Compound  Symmetry  Case  Functional  Lattice thermal conductivity along c at 300 K by the Boltzmann equation in HSE06 [W/(m K)]
Mg2S4TeZn3  I-4m2  temperature: 300  HSE06  3.69